r2SCAN+rVV10 predicts that an unsupported 6-cation-layer (001) slab cleaved from ferroelectric o-Hf0.5Zr0.5O2 (Pca21) (polar axis c, Hf and Zr in alternate planes, 1×2 cell, with 2 × (OH⁻ added on the positive face and H⁺ added on the negative face), doped with 1 Ge for Hf per 53 Å² cell, dopants in the outermost cation layer at the polarization's negative face) (remark: this method missed its lab check; includes a lasting rearrangement of the host) has a segregation energy from the film's middle (negative if favorable) of -1.235 eV per Ge.
r2SCAN+rVV10 predicts that a free-standing (100) film of 6 cation layers cut from polar orthorhombic (Pca21) ZrO2 (polar axis c, 1×2 cell, bare, doped with 1 Ge for Zr per 51 Å² cell, dopants in the second cation layer) (remark: this method missed its lab check; includes the doped film's leaving its phase; includes the doped film's leaving its phase with the dopants in the middle) has a segregation energy from the film's middle (negative if favorable) of -0.015 eV per Ge.